Calculated properties

Pd₂Zn₃ (P3̄m1), (0001) plane strained biaxially by +2% by DFT-r2SCAN -> lattice constant a 4.308 Å, unit-cell edge length c 5.081 Å, density 8.316 g/cc, avg. NN distance r_NN 2.530 Å, shortest bond length from Zn to its first coordination sphere 2.510 Å, longest Zn bond length in the first coordination shell 3.059 Å
AgCo (P4/mmm) by PBEsol+SOC -> DOS near E_F (about ±0.2 eV) 1.262 states/eV per atom, maximum local spin moment 1.746 μ_B, maximum absolute m_orb over all atomic sites 0.120 μ_B
SrLu₂HfO₆ (R3̄), in the SrLa₂HfO₆ lattice by DFT-r2SCAN -> incompressibility 86 GPa
GeS₂ (P4₁2₁2) by DFT-HSE06 -> E_form -0.31 eV/atom; vs observed: GeS2 (phase not stated): formation enthalpy -125.4 kJ/mol (298 K)
RbAlBiH (R3m) by DFT-PBEsol (remark: doubtful) -> static dielectric constant ε_0 13.3
In₄NAs₃ (P3m1) by DFT-r2SCAN -> lattice constant a 4.127 Å, unit-cell edge length c 13.58 Å, density 5.787 g/cc, avg. NN distance r_NN 2.460 Å, shortest bond length from N to its first coordination sphere 2.163 Å, longest N bond length in the first coordination shell 2.432 Å
Ba2SrTlO (P4/mmm) by MS-PBEl -> cell volume per atom 32.3 A^3/atom
ScAgCu₂F₈ (I4̄), (001) plane strained biaxially by +3.6% by DFT-HSE06 -> lattice constant a 5.548 Å, unit-cell edge length c 10.03 Å, density 4.648 g/cc, avg. NN distance r_NN 1.989 Å, shortest bond length from Sc to its first coordination sphere 2.141 Å, longest Sc bond length in the first coordination shell 2.218 Å
In4Al3N7 (R3m) by PET-OMAD-S (machine-learned potential) -> cell volume per atom 10.7 A^3/atom
ZrRuCoGa (P4₂/mmc) by DFT-PBEsol -> cell volume per atom 14.3 A^3/atom
Mo₃CAs (Cmcm), (001) plane strained biaxially by +1% by r²SCAN+SOC -> cell volume per atom 13.8 A^3/atom
NbCrPt₆ (P6̄m2) by DFT-r2SCAN (remark: doubtful: two programs disagree under PBEsol) -> DOS near E_F (about ±0.2 eV) 0.847 states/eV per atom